Crystal; System; Theory; Remark; Result
aminated m-HfO₂(001) with 3.8 bridging NH₂/nm² and 3.8 bridging OH/nm²; reaction MoO2Cl2 → MoO2Cl(H)* + Cl* (addition of the surface's O-H to its oxo ligand, with what it took from the surface in brackets, in which further bonds part too), at a gas pressure of 10 Pa, in a 1.06 nm² simulation cell; transition-state theory on HSE06-D3(BJ)//r²SCAN+rVV10; "r2SCAN+rVV10 missed its lab check on sticking probabilities; a lower path may exist; other bonds change too; the product can fall back, so it assumes a further step that takes 1 s; the saddle may be that of another motion; the slab has a lower form; with estimated vibrations"; "log10 of the site-normalised net rate (s⁻¹) at 150 °C, parallel reactions not considered -4.4; log10 of the site-normalised net rate (s⁻¹) at 250 °C, parallel reactions not considered -2.9; log10 of the site-normalised net rate (s⁻¹) at 350 °C, parallel reactions not considered -2.5; log10 of the site-normalised net rate (s⁻¹) at 450 °C, parallel reactions not considered -2.3"
amorphous SiO₂ at an OH density of 4.1 per nm² on which Ru(cymene)(chd) has bound as O-Ru(cymene)(chd·H)* by taking H from a surface O-H*; H2 adsorbed, in-plane cell area 1.45 nm²; rev-vdW-DF2//r²SCAN+rVV10; "not checked against measurements; one patch of a glass that a learned potential made; the precursor's own reaction is doubtful; the slab has a lower form"; E_ads of the molecule (negative = bound) -0.13 eV
W(110) (clean surface); "H2 adsorbed on a full inhibitor layer of C6H6 (bound by C6H6 → C6H5* + ½ H2; 2.7 per nm²), at a gas pressure of 10 Pa, in a 1.48 nm² simulation cell"; transition-state theory on rev-vdW-DF2//r²SCAN+rVV10; r2SCAN+rVV10 missed its lab check on layers' densities and losses; lg θeq for molecular adsorption at 250 °C, with no reactions considered -7.9
TiN(111) with a complete layer of O on the next layer's N sites and H on every third O, carrying the product of O-H* + WF₆ → O-WF₅* + HF; H2 adsorbed, at a gas pressure of 10 Pa, in a 0.93 nm² simulation cell; transition-state theory on optB88-vdW//r²SCAN+rVV10; not checked against measurements; lg θeq for molecular adsorption at 250 °C, with no reactions considered -6.8
bare Cu(111); "reaction [C4H9S]* + RuCpEt(CO)2 → Et* + [C4H9S]Ru(C5H5)(CO)2 (RuCpEt(CO)2 = dicarbonyl(cyclopentadienyl)(ethyl)ruthenium) at a full inhibitor layer of butanethiol (bound by BuSH → C4H9S* + ½ H2; 6.1 per nm²), 1.48 nm² cell, gas at 10 Pa"; transition-state theory on r²SCAN+rVV10; "not checked against measurements; a surface atom is drawn up, over an unknown barrier; an inhibitor lifts off the surface, over an unknown barrier; from a constrained structure, not a true saddle; with estimated vibrations"; "log10 of the first-order pre-exponential factor for reaction of the adsorbed species in s⁻¹ at 250 °C 12.2; log10 of the forward rate constant from the adsorbed state (s⁻¹) at 250 °C -38.7"
Ru(0001) (clean surface); "HfCl4 adsorbed on a full inhibitor layer of CF3C2H4SH (bound by CF3C2H4SH → C3H4SF3* + ½ H2; 5.7 per nm²), less one molecule per cell,, at a gas pressure of 10 Pa, in a 1.57 nm² simulation cell"; transition-state theory on rev-vdW-DF2//r²SCAN+rVV10; "not checked against measurements; the reference layer relaxed to a lower form; with estimated vibrations"; lg θeq for molecular adsorption at 250 °C, with no reactions considered -10.9